{"formula": "Ba4TeSe3", "sg": "Pmmm, No. 47", "xc": "r²SCAN+rVV10 shifted to the HSE06 gap", "computed optical absorption onset relative to Eg [eV]": 0.24, "direct absorption onset at α = 10 μm⁻¹ [eV]": 3.09, "absorption coefficient at 589 nm from direct transitions [per μm]": 0.00, "ideal solar cell efficiency for a 0.5 μm thick absorber with direct absorption only [%]": 7.2}